* TiRhPdGa intermetallic in I-4m2: r2SCAN meta-GGA average interband ε₂ between 800 and 2500 nm 31
* CsFeIO6 in P312: r2SCAN meta-GGA magnetization M 0.00 Bohr magnetons per atom
* Na3CoO2 in P42/mnm: r2SCAN meta-GGA electron effective mass mn* (density of states) 1.4 m_0, effective density of states at the conduction band edge at 300 K 4.2e+19 cm⁻³, gap to the next-higher conduction band in the same spin channel 0.25 eV, mh* (DOS) 33 m_0, VB effective density of states at 300 K 4.8e+21 cm⁻³, VB1–VB2 splitting in the spin channel of the VBM 0.00 eV
* Zr3Ti4 intermetallic in P63/m: r2SCAN meta-GGA Drude plasma frequency 2.29 eV, √⟨v_F²⟩ 2.15 ×10⁵ m/s, ρ0 × λ 24.2 ×10⁻¹⁶ Ω m², ωp,min 2.11 eV, maximum plasma energy ħω_p 2.60 eV, ρλ along the most favorable axis 21.2 ×10⁻¹⁶ Ω m²